Calculated properties

When C₂₀H₁₄N₂ in P2₁ is calculated with r2SCAN+rVV10, the nearest neighbours (C–H) is 1.08 Å, the nearest neighbours (C–N) is 1.33 Å and the nearest neighbours (C–C) is 1.37 Å.
We ran r2SCAN+rVV10 on Rb₃PuBr₇ in Cm and found that its calculated least direct gap is 0.80 eV and its calculated band gap with spin-orbit coupling is 0.88 eV.
We ran r²SCAN on Ba₂MgSn₇ in P4̄m2 and found that its interband ε2 (0.5 eV) is 53, its interband ε2 (0.75 eV) is 38, its interband ε2 (1 eV) is 40, its interband ε2 (1.25 eV) is 32, its interband ε2 (1.5 eV) is 28 and its interband ε2 (2 eV) is 26.
We ran r2SCAN + spin-orbit coupling on C₁₁H₁₇Cl₃O₄ in P2₁ and found that its valence spin splitting is 0.00 meV and its conduction spin splitting is 1 meV.
When K₃AgF₇ in Cm is calculated with r²SCAN, the net magnetic moment is 0.09 μB per atom.
We ran r2SCAN+rVV10 on P2H4I3 in C2/c and found that its mean Bader charge (P) is 1.18 e, its mean Bader charge (H) is -0.49 e and its mean Bader charge (I) is -0.13 e.
We ran r2SCAN+rVV10 on C₈H₁₀BaN₄O₈ in P1̄ and found that its elastic constant (C11) is 31.4 GPa, its elastic constant (C12) is 25.4 GPa, its elastic constant (C13) is 28.8 GPa, its elastic constant (C22) is 101 GPa, its elastic constant (C23) is 37.0 GPa and its elastic constant (C33) is 70.3 GPa.
We ran r2SCAN+rVV10 on CsNaPo in P4/nmm and found that its formation energy is -1.10 eV per atom.
We ran r²SCAN on PrRh4B4 in P42/nmc and found that its elastic constant (C11) is 430 GPa, its elastic constant (C12) is 140 GPa, its elastic constant (C13) is 145 GPa, its elastic constant (C33) is 394 GPa, its elastic constant (C44) is 72.2 GPa and its elastic constant (C66) is 104 GPa.
When RbFePaO₄ in Imma is calculated with r2SCAN+U, the formation energy is -2.64 eV per atom.
We ran r²SCAN on SrMgRh₄ in F4̄3m and found that its unscreened plasma energy of free electrons is 4.78 eV, its lowest plasmon is 9.59 eV, its plasmonic quality −ε1/ε2 at 633 nm is 1.1, its sunlight absorbed by an opaque piece is 29 %, its daylight through a 10 nm film is 26 % and its mean interband ε2 from 800 to 2500 nm is 57.
When Y3Ni4Zn2 in Amm2 is calculated with r²SCAN, the reflectance (450 nm) is 53 %, the reflectance (550 nm) is 58 %, the reflectance (633 nm) is 61 % and the reflectance (650 nm) is 61 %.